First-principles data

r²SCAN gives Ca2Zn2Si3 (Cmcm, No. 63) a London magnetic penetration depth of the defect-free crystal (r2SCAN plus any SOC correction) of 100 nm, a clean-limit coherence length (r2SCAN, with any SOC correction) of 1052 nm, a λep⟨(ħω)²⟩ in r²SCAN, including any correction for spin–orbit coupling of 173 meV², a logarithmic average phonon frequency ω_log in r2SCAN, including any spin-orbit correction of 15.0 meV and a μ₀H_c(0 K) of 2 mT.
r²SCAN predicts that Sc3AsS2 (Immm) has a London magnetic penetration depth of the defect-free crystal (r2SCAN plus any SOC correction) of 44 nm, a clean-limit coherence length (r2SCAN, with any SOC correction) of 1035 nm, a λep⟨(ħω)²⟩ in r²SCAN, including any correction for spin–orbit coupling of 242 meV², a logarithmic average phonon frequency ω_log in r2SCAN, including any spin-orbit correction of 21.4 meV and a μ₀H_c(0 K) of 6 mT.
r²SCAN predicts that MgCu4In (F-43m) has a London magnetic penetration depth of the defect-free crystal (r2SCAN plus any SOC correction) of 34 nm, a clean-limit coherence length (r2SCAN, with any SOC correction) of 5911 nm, a λep⟨(ħω)²⟩ in r²SCAN, including any correction for spin–orbit coupling of 106 meV² and a logarithmic average phonon frequency ω_log in r2SCAN, including any spin-orbit correction of 13.7 meV.
r²SCAN gives CaLa2Cu6 (P6/mmm, No. 191) a London magnetic penetration depth of the defect-free crystal (r2SCAN plus any SOC correction) of 55 nm, a clean-limit coherence length (r2SCAN, with any SOC correction) of 926 nm, a twice the first moment of the Eliashberg function α²F(ω) of 64.5 meV² and a logarithmic average phonon frequency ω_log in r2SCAN, including any spin-orbit correction of 9.2 meV.
r²SCAN predicts that Ca2Rh3Ge (R-3m, No. 166) has a London magnetic penetration depth of the defect-free crystal (r2SCAN plus any SOC correction) of 56 nm, a clean-limit coherence length (r2SCAN, with any SOC correction) of 2209 nm, a λep⟨(ħω)²⟩ in r²SCAN, including any correction for spin–orbit coupling of 104 meV² and a logarithmic average phonon frequency ω_log in r2SCAN, including any spin-orbit correction of 14.7 meV.
r²SCAN predicts that Y3ZrN4 (Cmmm, No. 65) has a London magnetic penetration depth of the defect-free crystal (r2SCAN plus any SOC correction) of 48 nm, a clean-limit coherence length (r2SCAN, with any SOC correction) of 5866 nm, a λep⟨(ħω)²⟩ in r²SCAN, including any correction for spin–orbit coupling of 644 meV² and a logarithmic average phonon frequency ω_log of 37.0 meV.
r²SCAN predicts that LaRh3P (I4mm, No. 107) has a London magnetic penetration depth of the defect-free crystal (r2SCAN plus any SOC correction) of 70 nm, a clean-limit coherence length (r2SCAN, with any SOC correction) of 2060 nm, a λep⟨(ħω)²⟩ in r²SCAN, including any correction for spin–orbit coupling of 132 meV² and a logarithmic average phonon frequency ω_log of 13.6 meV.